DFT results

Calculations on InB4PAs4 in I-4 with PET-OMAD-S (machine-learned potential) yield an elastic stiffness constant C44 of 100.5 GPa, a max. Γ phonon freq. (computed cell) of 675.2 cm^-1, a ν_VRH of 0.216, a Vickers hardness (empirical model) of 12.28 GPa, a vL (polycrystal) of 6.506 km s⁻¹ and an isotropic aggregate VS of 3.914 km s⁻¹.